DFT results

We ran CCSD(T)//PBE0-D3(BJ) on the gas-phase reaction MoCp(allyl)(CO)2 → MoCp(allyl)(CO) + CO (remark: a ground state's spin is unsure) and found that its enthalpy of bond dissociation at 298 K is 197.9 kJ mol⁻¹. When the reaction C4H9S* + H* → BuSH at a full inhibitor layer of butanethiol (bound by BuSH + OH* → C4H9S* + H2O; 2.7 per nm²) on amorphous TiO₂ surface with an OH density of 4.1 nm⁻² (supercell area of 1.46 nm²) is calculated with transition-state theory on ωB97M-V//r²SCAN+rVV10 (remark: r2SCAN+rVV10 missed its lab check on layers' densities and losses; one patch of a glass that a learned potential made; the reference surface relaxed to a lower form), the EA (Arrhenius) for volatile product desorption at 250 °C is 0.92 eV and the common logarithm of k_des in s⁻¹ for the volatile product at 250 °C is 8.7. We ran ωB97X-D3(BJ) on gaseous Ru(Me-amd)2⁻ (doublet, anion of: bis(N,N'-dimethylacetamidinato)ruthenium) (remark: more diffuse functions might bind the anion more) and found that its central atom–ligand distance d(Ru–N) is 2.105 angstrom, its smallest angle subtended at ruthenium by two bonded nitrogen atoms is 62 ° and its largest ∠N–Ru–N is 180 °. We ran PBEsol ΔSCF on r²SCAN+rVV10 geometries on a C atom (in C11H24HfN3; bonded to 3 H and N; one of 6 alike) of reacted HfCp(NMe2)3 (turned into C11H24HfN3 (with H from the slab, on O)) on OH-terminated amorphous SiO₂ (4.1 OH nm⁻²) (adsorbed at an areal density of 0.69/nm²) (remark: its lab check passed, but had no case like this; one small patch, and a learned potential made the glass; the surface is metastable, as it has a lower form; other products may be lower) and found that its C 1s XPS binding energy referred to the vacuum level of the surface before adsorption and calibrated to a single measured peak is 290.39 eV.